First-principles data

Within r2SCAN with spin–orbit coupling, SrGa2O4 (space group P21) is found to have a valence spin splitting of 0.00 meV and a conduction spin splitting of 0.00 meV.

Within r2SCAN+rVV10, RuPd2Te6 (space group Pnnm) is found to have a resistivity times mean free path along worst axis of 40.7 ×10⁻¹⁶ Ω m².